Computed values

At the DFT-HSE06 level, a (10-10)-oriented surface of Mg3Y3RhPd2 (P-62m, no. 189) (film thickness 12.6 Å) shows an electronic DOS in a window of about ±0.2 eV centered on the Fermi energy of 0.558 states/eV per atom. According to r²SCAN+SOC, a (001)-oriented surface of MoIr2 (I41/amd, no. 141) (film thickness 11.5 Å) has an electronic DOS in a window of about ±0.2 eV centered on the Fermi energy of 0.789 states/eV per atom. According to DFT-r2SCAN, the (101) surface of Zr4NiBi2 (I4/mcm) (4.6 Å film) has an electronic DOS in a window of about ±0.2 eV centered on the Fermi energy of 0.833 states/eV per atom. According to DFT-r2SCAN, BaAg2InSe4 (I-42m, no. 121) has an electronic DOS in a window of about ±0.2 eV centered on the Fermi energy of 0.330 states/eV per atom. At the DFT-r2SCAN level, a (10-10)-oriented surface of PtAl4Si (R-3m, no. 166) (film thickness 6.1 Å) shows an electronic DOS in a window of about ±0.2 eV centered on the Fermi energy of 0.327 states/eV per atom. At the DFT-r2SCAN level, Sr3Pd2Ge4 (C2/m, no. 12) shows an electronic DOS in a window of about ±0.2 eV centered on the Fermi energy of 0.389 states/eV per atom. According to MVS, a (110)-oriented surface of ThNiSi (I41md, no. 109) (film thickness 7.1 Å) has an electronic DOS in a window of about ±0.2 eV centered on the Fermi energy of 0.829 states/eV per atom. At the r²SCAN+SOC level, a (001)-oriented surface of TiNiSi-type LaPdSn (film thickness 15.8 Å) shows an electronic DOS in a window of about ±0.2 eV centered on the Fermi energy of 0.583 states/eV per atom.